Q: What does ωB97X-D3(BJ) give for gaseous Hf(OMe)4(SMe2) (name: (dimethyl sulfide)tetramethoxohafnium)?
A: The net Hirshfeld charge on the Hf atom is 0.75 e, the lowest Hirshfeld charge on a single methoxo ligand is -0.25 e, the highest Hirshfeld charge on a methoxy ligand is -0.22 e and the Hirshfeld partial charge on the dimethyl sulfide ligand is 0.22 e.